Crystal & Symmetry & Case & Functional & Result \\
\hline
ZrScCu₂Si₂ & P2₁/m & (1,1) superlattice & PET-OMat-S (machine-learned potential) & compression modulus 128 GPa \\
MgPt₂Si₂ & Cmcm & - & M11-L & density of states within about 0.4 eV of the Fermi energy 0.236 states/eV per atom \\